Computed values

| compound | symmetry | case | theory | remark | result |
|---|---|---|---|---|---|
| AlZr3C2 MAX phase | P63/mmc | - | r2SCAN meta-GGA | - | mean linear thermal expansion (1000 K) 8.0 ppm/K; mean linear thermal expansion (1300 K) 8.1 ppm/K |
| VAlO4 | Cmcm | - | r2SCAN meta-GGA | - | hole Frohlich coupling 2.67; hole polaron binding 254 meV; hole polaron mass 3.6 m_e; mean longitudinal polar phonon 92 meV |
| SiAsTe3 | R-3 | positive charge carriers (holes) | r²SCAN+SOC | The undoped crystal's own electrons and holes change the coefficient by 10 μV/K or more up to 10¹⁸ per cm³ at 600 K and up to 10¹⁹ at 900 K, and the second set's often at heavier doping and lower temperature too. Those values hang on the gap, and on giving electrons and holes the same relaxation time. r2SCAN usually makes a gap too narrow. HSE06 gives these bands a gap of 0.89 eV | Seebeck coefficient at 900 K (doping 1e+18 per cm³) 72 μV/K; Seebeck coefficient at 900 K (doping 1e+19 per cm³) 417 μV/K; Seebeck coefficient at 900 K (doping 1e+20 per cm³) 262 μV/K; Seebeck coefficient at 900 K (doping 1e+21 per cm³) 84 μV/K |
| CdC2O4·3H2O | P-1 | - | r²SCAN and r²SCAN+rVV10 | - | electronic permittivity 2.51; ionic permittivity 2.44; refractive index 1.58; birefringence 0.048; reflectance below the gap 0.051; electronic polarisability 11.9 Å³ per formula unit |
| PtFeTi2Sb2 | I-42d | - | r2SCAN meta-GGA | signs depend on the cell's orientation | ions' part of the Pockels coefficient (r63) 1.56 pm/V; ions' part of the Pockels coefficient (r41) 0.95 pm/V |
| InS | R3m | - | r²SCAN+rVV10 and r²SCAN | - | mean longitudinal polar phonon 38 meV |
| Pr3Si2S8I | C2/c | - | r2SCAN meta-GGA | - | rms displacement along one axis at 298 K (Pr) 0.097 Å; rms displacement along one axis at 298 K (Si) 0.089 Å; rms displacement along one axis at 298 K (S) 0.101 Å; rms displacement along one axis at 298 K (I) 0.143 Å |
| Nb10Si6C | P-31m | - | r2SCAN meta-GGA | - | plasma energy 3.4 eV; root mean square Fermi speed 0.37 ×10⁶ m/s; coupling weighted logarithmic mean phonon energy 23 meV; coupling weighted root mean square phonon energy 27 meV; lambda times mean square phonon energy 350 meV²; phonon energy below which half of lambda lies 21 meV |
| Ga2Ag2TeS3 | C2 | positive charge carriers (holes) | HSE06+SOC | - | Seebeck coefficient at 600 K (doping 1e+18 per cm³) 688 μV/K; Seebeck coefficient at 600 K (doping 1e+19 per cm³) 491 μV/K; Seebeck coefficient at 600 K (doping 1e+20 per cm³) 306 μV/K; Seebeck coefficient at 600 K (doping 1e+21 per cm³) 153 μV/K |
| TiZnTeO6 | P-31c | positive charge carriers (holes) | HSE06+SOC | - | Seebeck coefficient at 600 K (doping 1e+18 per cm³) 856 μV/K; Seebeck coefficient at 600 K (doping 1e+19 per cm³) 658 μV/K; Seebeck coefficient at 600 K (doping 1e+20 per cm³) 459 μV/K; Seebeck coefficient at 600 K (doping 1e+21 per cm³) 261 μV/K |
| In2Ca2O5 | Pnma | - | r2SCAN meta-GGA | - | volume 14.2 Å³ per atom |
| Sr2NCl | R-3m | positive charge carriers (holes) | r²SCAN+SOC | The holes are so heavy that they may hop rather than move in bands, which the calculation assumes | highest power factor over relaxation time (300 K) 15 ×10¹⁰ W/(m K² s); highest power factor over relaxation time (600 K) 22 ×10¹⁰ W/(m K² s); highest power factor over relaxation time (900 K) 24 ×10¹⁰ W/(m K² s) |
| TiAg2BaSe3S | P1 | - | r²SCAN+rVV10 and r²SCAN | - | largest shear thickness coupling k2 4.6 %; largest clamped film e31f 0.49 C/m²; largest harvesting figure 1.7 GPa |
| SnCdAg2SeS3 | Cm | - | r²SCAN+rVV10 | - | mean on site force constant (Ag) 50 N/m; mean on site force constant (Cd) 87 N/m; mean on site force constant (Sn) 209 N/m; mean on site force constant (Se) 117 N/m; mean on site force constant (S) 129 N/m |
| WO3 | Pm-3m | electrons | r²SCAN+SOC | The undoped crystal's own electrons and holes change the coefficient by 10 μV/K or more up to 10¹⁹ per cm³ at 900 K, and the second set's often at heavier doping and lower temperature too. Those values hang on the gap, and on giving electrons and holes the same relaxation time. r2SCAN usually makes a gap too narrow. HSE06 gives these bands a gap of 1.51 eV | Seebeck coefficient at 900 K (doping 1e+18 per cm³) -381 μV/K; Seebeck coefficient at 900 K (doping 1e+19 per cm³) -422 μV/K; Seebeck coefficient at 900 K (doping 1e+20 per cm³) -270 μV/K; Seebeck coefficient at 900 K (doping 1e+21 per cm³) -107 μV/K |
| ScGeSbO6 | P42nm | at 600 K | r2SCAN meta-GGA | - | lattice thermal conductivity 9.2 W/(m K); isotopically pure lattice thermal conductivity 9.3 W/(m K); lattice thermal conductivity in 100 nm grains 6.6 W/(m K); lattice thermal diffusivity 2.7 mm²/s; isochoric heat capacity 3.46 MJ/(m³ K); heat capacity weighted anharmonic linewidth percent of frequency 2.5 |